Computed values

With GGA-PBE, we obtain for monoclinic BiS2 (bismuth disulfide) [C2/m, No. 12] (uniaxially strained by -1.6% along [100]) a hole mass (harmonic mean over directions) of 0.298 m_e.

Calculations on tetragonal InGaAl2N4 [P-42m, No. 111] with r2SCAN+D3(BJ) yield a hole mass (harmonic mean over directions) of 0.527 m_e.

Calculations on orthorhombic Al4PAs3 [Pmm2, No. 25] with WC yield a hole mass (harmonic mean over directions) of 0.277 m_e.

Calculations on tetragonal La3Ti2N3O4 [I-4m2, No. 119] (12 GPa) with DFT-LDA yield a hole mass (harmonic mean over directions) of 0.532 m_e.

With GGA-PBEsol, we obtain for monoclinic GaAlB2N4 [Cm, No. 8] ((100) plane strained biaxially by -3%) a hole mass (harmonic mean over directions) of 0.752 m_e, an energy relative to the unstrained cell of 29.64 meV/atom and a mean in-plane stress, positive in tension of -19.77 GPa.

With GGA-PBEsol, we obtain for Li2ZnTiH8 [P-1] a hole mass (harmonic mean over directions) of 1.244 m_e.

Calculations on monoclinic Zn3P2O8 [C2/c, No. 15] (uniaxially strained by -1.2% along [001]) with GGA-PBE (remark: doubtful) yield a hole mass (harmonic mean over directions) of 3.402 m_e.

Calculations on trigonal MgIn2HfO6 [P-3m1, No. 164] (uniaxially strained by +0.75% along [11-20]) with GGA-PBEsol (remark: doubtful) yield a hole mass (harmonic mean over directions) of 1.455 m_e.

Calculations on monoclinic TiGeSiO6 [P2, No. 3] (uniaxially strained by -2% along [010]) with GGA-PBEsol (remark: doubtful) yield a hole mass (harmonic mean over directions) of 2.832 m_e.

With PBE+D3(BJ)+U, we obtain for 6H-zinc monosulfide a hole mass (harmonic mean over directions) of 0.435 m_e. Experimentally, ZnS (phase not stated) has a hole mass of 0.59 m_e.

Calculations on orthorhombic HfTi3O8 [Immm, No. 71] with GGA-PBE yield a hole mass (harmonic mean over directions) of 2.528 m_e.

With GFN1-xTB (tight binding), we obtain for B5P3As2 [R3m] (+1% biaxial strain in the (0001) plane) a hole mass (harmonic mean over directions) of 0.232 m_e, an energy relative to the unstrained cell of 3.134 meV/atom and a mean in-plane stress, positive in tension of 3.942 GPa.